Computed values

The (0001) surface of Hf6Al7 (R-3m) was studied in r2SCAN (remark: on the Hf side of (0001), next to Hf), where its r2SCAN activation energy for dissociation of adsorbed H$_2$ equals 0.18 eV, its adsorption energy ΔE$_{ads}$ of H$_2$ dissociated into neighboring fragments, calculated with r2SCAN equals -0.71 eV and its energy of the H$_2$ dissociation transition state with the r2SCAN functional equals -0.23 eV.
Within r2SCAN, a cubic Gd$_3$MgO(100) slab (Pm-3m, No. 221) (remark: on the Gd2O side of (100), next to Gd) is found to have a r2SCAN activation energy for dissociation of adsorbed H$_2$ of 0.15 eV, an adsorption energy ΔE$_{ads}$ of H$_2$ dissociated into neighboring fragments, calculated with r2SCAN of -1.34 eV and an energy of the H$_2$ dissociation transition state with the r2SCAN functional of -0.05 eV.
a hexagonal Zr$_6$FeGa$_2$(11-20) slab (P-62m, No. 189) was studied in r2SCAN (remark: on the first side of (11−20), next to Zr), where its r2SCAN activation energy for dissociation of adsorbed H$_2$ equals 0.07 eV and its energy of the H$_2$ dissociation transition state with the r2SCAN functional equals -0.34 eV.
a triclinic Cu$_2$V$_6$O$_{15}$(010) slab (P-1, No. 2) was studied in r2SCAN (remark: on (010), next to O and V), where its r2SCAN activation energy for dissociation of adsorbed H$_2$ equals 0.34 eV, its ΔE‡_diss from H$_2$(g) (r²SCAN) equals 0.143 eV, its adsorption energy ΔE$_{ads}$ of H$_2$ dissociated into neighboring fragments, calculated with r2SCAN equals -0.30 eV and its energy of the H$_2$ dissociation transition state with the r2SCAN functional equals 0.14 eV.
a tetragonal Sc$_2$Ni$_3$P$_4$(103) slab (P-4m2, No. 115) was studied in r2SCAN (remark: on the NiP side of (103), next to Sc), where its r2SCAN activation energy for dissociation of adsorbed H$_2$ equals 0.36 eV, its ΔE‡_diss from H$_2$(g) (r²SCAN) equals 0.05 eV and its energy of the H$_2$ dissociation transition state with the r2SCAN functional equals 0.05 eV.
The (102) surface of MgGa2SnAs4 (I-42m) was studied in r2SCAN (remark: on (102), next to As and Ga), where its r2SCAN activation energy for dissociation of adsorbed H$_2$ equals 0.58 eV, its ΔE‡_diss from H$_2$(g) (r²SCAN) equals 0.492 eV, its adsorption energy ΔE$_{ads}$ of H$_2$ dissociated into neighboring fragments, calculated with r2SCAN equals -0.31 eV and its energy of the H$_2$ dissociation transition state with the r2SCAN functional equals 0.49 eV.
Within r2SCAN, the (001) surface of Ti4TaN4 (I4/m) (remark: on (001), next to Ti) is found to have a r2SCAN activation energy for dissociation of adsorbed H$_2$ of 0.49 eV, a ΔE‡_diss from H$_2$(g) (r²SCAN) of 0.36 eV and an energy of the H$_2$ dissociation transition state with the r2SCAN functional of 0.36 eV.
The (10-10) surface of Zr5Sb3N (P63/mcm) was studied in r2SCAN (remark: on (10−10), next to Zr), where its r2SCAN activation energy for dissociation of adsorbed H$_2$ equals 0.11 eV, its energy of the H$_2$ dissociation transition state with the r2SCAN functional equals -0.13 eV and its adsorption energy ΔE$_{ads}$ of H$_2$ dissociated into neighboring fragments, calculated with r2SCAN equals -1.94 eV.
a hexagonal ScHf$_5$(10-10) slab (P-62m, No. 189) was studied in r2SCAN (remark: on the ScHf side of (10−10), next to Hf), where its r2SCAN activation energy for dissociation of adsorbed H$_2$ equals 0.10 eV and its energy of the H$_2$ dissociation transition state with the r2SCAN functional equals -0.19 eV.
a tetragonal Fe$_3$Co$_4$(110) slab (I4/mmm, No. 139) was studied in r2SCAN (remark: on (110), next to Fe), where its r2SCAN activation energy for dissociation of adsorbed H$_2$ equals 0.13 eV and its energy of the H$_2$ dissociation transition state with the r2SCAN functional equals 0.01 eV.
The (110) surface of Ca2NiAlO5 (Ima2) was studied in r2SCAN (remark: on the second side of (110), next to Ca, Ni and O), where its r2SCAN activation energy for dissociation of adsorbed H$_2$ equals 0.45 eV, its ΔE‡_diss from H$_2$(g) (r²SCAN) equals 0.34 eV and its energy of the H$_2$ dissociation transition state with the r2SCAN functional equals 0.34 eV.
Within r2SCAN, a rhombohedral LuScO$_2$(01-12) slab (R-3m, No. 166) (remark: on (01−12), next to Sc) is found to have a r2SCAN activation energy for dissociation of adsorbed H$_2$ of 0.00 eV and an energy of the H$_2$ dissociation transition state with the r2SCAN functional of -0.19 eV.
Within r2SCAN, a cubic Zr$_3$V$_3$C(111) slab (Fd-3m, No. 227) (remark: on the Zr side of (111), next to Zr) is found to have a r2SCAN activation energy for dissociation of adsorbed H$_2$ of 0.14 eV and an energy of the H$_2$ dissociation transition state with the r2SCAN functional of -0.07 eV.
The (110) surface of GaAlN2 (I-42d) was studied in r2SCAN (remark: on (110), nearest to Al and N), where its r2SCAN activation energy for dissociation of adsorbed H$_2$ equals 0.17 eV and its energy of the H$_2$ dissociation transition state with the r2SCAN functional equals -0.03 eV.
Within r2SCAN, a hexagonal TmMgAu(11-21) slab (P-62m, No. 189) (remark: on the TmAu side of (11−21), next to Tm) is found to have a r2SCAN activation energy for dissociation of adsorbed H$_2$ of 0.07 eV and an energy of the H$_2$ dissociation transition state with the r2SCAN functional of -0.08 eV.
The (100) surface of NdMg12 (I4/mmm) was studied in r2SCAN (remark: on the NdMg4 side of (100), next to Nd), where its r2SCAN activation energy for dissociation of adsorbed H$_2$ equals 0.24 eV, its ΔE‡_diss from H$_2$(g) (r²SCAN) equals 0.017 eV and its energy of the H$_2$ dissociation transition state with the r2SCAN functional equals 0.02 eV.
a tetragonal ZrVGe(001) slab (I4/mmm, No. 139) was studied in r2SCAN (remark: on (001), next to Zr), where its r2SCAN activation energy for dissociation of adsorbed H$_2$ equals 0.21 eV, its adsorption energy ΔE$_{ads}$ of H$_2$ dissociated into neighboring fragments, calculated with r2SCAN equals -0.80 eV and its energy of the H$_2$ dissociation transition state with the r2SCAN functional equals -0.09 eV.
a monoclinic CsAsSe$_3$(001) slab (P2$_1$, No. 4) was studied in r2SCAN (remark: on (001), next to Cs and Se), where its r2SCAN activation energy for dissociation of adsorbed H$_2$ equals 1.30 eV, its ΔE‡_diss from H$_2$(g) (r²SCAN) equals 1.245 eV and its energy of the H$_2$ dissociation transition state with the r2SCAN functional equals 1.25 eV.
a cubic BaPdGe(110) slab (P2$_1$3, No. 198) was studied in r2SCAN (remark: on (110), next to Pd), where its r2SCAN activation energy for dissociation of adsorbed H$_2$ equals 0.00 eV.
a cubic Ti$_3$ZnO(100) slab (Pm-3m, No. 221) was studied in r2SCAN (remark: on the Ti2O side of (100), next to Ti), where its r2SCAN activation energy for dissociation of adsorbed H$_2$ equals 0.28 eV, its energy of the H$_2$ dissociation transition state with the r2SCAN functional equals -0.13 eV and its adsorption energy ΔE$_{ads}$ of H$_2$ dissociated into neighboring fragments, calculated with r2SCAN equals -1.47 eV.
a monoclinic Cu$_2$Ge$_3$O$_8$(100) slab (C2/m, No. 12) was studied in r2SCAN (remark: on (100), next to Cu and O), where its r2SCAN activation energy for dissociation of adsorbed H$_2$ equals 0.64 eV, its ΔE‡_diss from H$_2$(g) (r²SCAN) equals 0.545 eV, its adsorption energy ΔE$_{ads}$ of H$_2$ dissociated into neighboring fragments, calculated with r2SCAN equals 0.28 eV and its energy of the H$_2$ dissociation transition state with the r2SCAN functional equals 0.54 eV.
The (110) surface of MgTe (F-43m) was studied in r2SCAN (remark: on (110), next to Mg and Te), where its r2SCAN activation energy for dissociation of adsorbed H$_2$ equals 1.66 eV, its ΔE‡_diss from H$_2$(g) (r²SCAN) equals 1.564 eV, its adsorption energy ΔE$_{ads}$ of H$_2$ dissociated into neighboring fragments, calculated with r2SCAN equals 1.52 eV and its energy of the H$_2$ dissociation transition state with the r2SCAN functional equals 1.56 eV.
Within r2SCAN, a tetragonal Sc$_{20}$O$_{19}$(120) slab (I4/m, No. 87) (remark: on (120), next to Sc) is found to have a r2SCAN activation energy for dissociation of adsorbed H$_2$ of 0.14 eV, an adsorption energy ΔE$_{ads}$ of H$_2$ dissociated into neighboring fragments, calculated with r2SCAN of -1.30 eV and an energy of the H$_2$ dissociation transition state with the r2SCAN functional of -0.08 eV.
a tetragonal Ag$_2$MgGeS$_4$(110) slab (I-4, No. 82) was studied in r2SCAN (remark: on (110), next to Ag, Mg and S), where its r2SCAN activation energy for dissociation of adsorbed H$_2$ equals 0.77 eV, its ΔE‡_diss from H$_2$(g) (r²SCAN) equals 0.544 eV and its energy of the H$_2$ dissociation transition state with the r2SCAN functional equals 0.54 eV.